- unsupported 6-cation-layer HfO₂ (1̄11) slab cleaved from the monoclinic P21/c phase, 2 H₂O on each face, 2 Gd_Hf + 1 V_O per 44 Å² cell, dopants mid-film: LDA on r2SCAN+rVV10 geometries (remark: not checked against measurements; sensitive to the arrangement of H) abs. change in face-to-face E_vac offset (doped vs. undoped) 0.50 eV